We ran r²SCAN on In on Al's site near the interface of amorphous Al2O3 on amorphous InGa3Zn2O8 (5.2 Å into the amorphous Al2O3 from interface 1, at a site bonded to 6 O) (remark: one site in one model; one charge is only metastable; the same calculation in HSE06 missed its lab check) and found that its thermodynamic transition level ε(+1/0) relative to the valence band maximum of amorphous InGa3Zn2O8 is 0.29 eV.